DFT results

1. VCr2 (space group Fd-3m): HSE06 calculated electronic band gap 0.00 eV
2. Y2Ni2Cu2ZnCd (space group Pm), 1 + 1 superlattice: WC calculated electronic band gap 0.00 eV
3. Fe4Pt6CoNi (space group P4/mmm), superlattice with a 1 + 1 repeat: PBEsol calculated electronic band gap 0.00 eV
4. Sc2AgMg (space group Cmcm): HSE06 calculated electronic band gap 0.00 eV